DFT (PBEsol) run on LaAu4ZnIn in I-4m2 finished: density = 13.47 g/cm^3, avg. NN distance rNN = 2.799 Å, lattice parameter along the a axis = 7.077 Å, lattice constant c = 5.451 Å, La-site bond length averaged over the 20 nearest neighbours = 3.468 Å
DFT (r2SCAN) run on SnGe5N8 in No. 216, -0.8% equibiaxial strain in (001) finished: density = 6.781 g/cm^3, avg. NN distance rNN = 1.953 Å, minimum distance from Sn to its nearest neighbors = 2.012 Å, distance from Sn to its farthest first-shell neighbor = 2.012 Å, εzz (z normal to the (001) plane) = 0.800 %
DFT (PBEsol) run on VPd2Cu in No. 123 finished: density = 10.20 g/cm^3, avg. NN distance rNN = 2.638 Å, lattice parameter along the a axis = 2.713 Å, lattice constant c = 7.243 Å, Cu-site bond length averaged over the 12 nearest neighbours = 2.663 Å
DFT (r2SCAN) run on Mg2Y3Li in No. 123 finished: density = 3.265 g/cm^3, avg. NN distance rNN = 3.284 Å, lattice parameter along the a axis = 3.773 Å, lattice constant c = 11.51 Å, Li-site bond length averaged over the 12 nearest neighbours = 3.449 Å
DFT (r2SCAN) run on MgAgCl3 in No. 148, +3% equibiaxial strain in (0001) finished: density = 3.478 g/cm^3
DFT (PBEsol) run on RbYIn2I6 in No. 146 finished: density = 4.257 g/cm^3, avg. NN distance rNN = 3.133 Å, lattice parameter along the a axis = 8.464 Å, lattice constant c = 21.98 Å, average distance from the I site to the atoms in its nearest-neighbour shell = 3.012 Å
DFT (r2SCAN) run on NbRuPtAl in No. 119 finished: density = 11.42 g/cm^3, avg. NN distance rNN = 2.737 Å, lattice parameter along the a axis = 4.057 Å, lattice constant c = 7.351 Å, Pt-site bond length averaged over the 12 nearest neighbours = 2.781 Å
DFT (r2SCAN) run on Sr2GeO4 in P21/m finished: density = 4.702 g/cm^3, avg. NN distance rNN = 1.964 Å, lattice parameter along the a axis = 5.732 Å, b-axis length = 5.858 Å, lattice constant c = 6.950 Å, angle between the a and c axes of the conventional cell = 109.3 °
DFT (r2SCAN) run on TiGaAl in No. 129 finished: density = 4.993 g/cm^3, avg. NN distance rNN = 2.617 Å, lattice parameter along the a axis = 3.762 Å, lattice constant c = 6.797 Å, Ti-site bond length averaged over the 9 nearest neighbours = 2.775 Å
DFT (PBEsol) run on In3TeIS in No. 156 finished: density = 6.020 g/cm^3, avg. NN distance rNN = 3.003 Å, lattice parameter along the a axis = 4.223 Å, lattice constant c = 11.27 Å, I-site bond length averaged over the 6 nearest neighbours = 3.318 Å
DFT (r2SCAN) run on IrPt in No. 221 finished: density = 21.36 g/cm^3, avg. NN distance rNN = 2.694 Å, lattice parameter along the a axis = 3.111 Å, Pt-site bond length averaged over the 8 nearest neighbours = 2.694 Å
DFT (r2SCAN) run on rubidium dibromoiodate in No. 194 finished: density = 2.826 g/cm^3, avg. NN distance rNN = 2.917 Å, lattice parameter along the a axis = 5.586 Å, lattice constant c = 16.18 Å, Rb-site bond length averaged over the 6 nearest neighbours = 3.484 Å [lab value: RbIBr2 (phase not stated): density = 3.84 g/cm³]